Computed values

## RbTlNi3S4 (Cmmm)
r²SCAN+rVV10 results
formation energy from the elements: -0.68 eV per atom

## KFeAs (P4/nmm)
GGA-PBE results
magnetization M: 0.00 Bohr magnetons per atom

## CdInAsS (R3m)
r²SCAN results
mean atomic volume: 27.1 Å3/atom

## Sr2TiReO6 (I4/m)
r²SCAN results
energy by which FM order is favored over the best competing order: -207 meV per magnetic atom

## Ba2CdO2S (P63mc)
r²SCAN results
mean atomic volume: 23.2 Å3/atom

## hexagonal perovskite BaNiO3
r²SCAN results
formation energy from the elements: -1.96 eV per atom

## TiBe (Cmcm)
r²SCAN results
ρ_calc: 3.64 g cm⁻³
total density of states (TDOS) at E_F: 0.68 per eV per atom

## KMnCl2F (P4/mmm)
r²SCAN+U results
maximum magnetic moment on an individual atom: 4.11 Bohr magnetons
saturation magnetisation μ_0M_s: 0.00 T
energy by which FM order is favored over the best competing order: -38 meV per magnetic atom

## CuCdPS4 (Pna21)
HSE06 results
computed bandgap energy: 2.71 eV

## K2AgCuF6 (Fm-3m)
HSE06 results
maximum magnetic moment on an individual atom: 1.22 Bohr magnetons
saturation magnetisation μ_0M_s: 0.00 T
energy by which FM order is favored over the best competing order: -20 meV per magnetic atom

## TiV3O6 (R3)
r²SCAN+U results
ρ_calc: 4.80 g cm⁻³
E_compound − E_competing phases: -3 meV/atom

## TbNiSb (P63/mmc)
r²SCAN results
formation energy from the elements: -0.91 eV per atom